| compound | symmetry | functional | avg. Bader vol. (C) [Å³] | avg. Bader vol. (H) [Å³] | avg. Bader vol. (O) [Å³] |
|---|---|---|---|---|---|
| C₈H₁₂O₄ | P-1, triclinic | r2SCAN+rVV10 | 7.3 | 5.7 | 15.9 |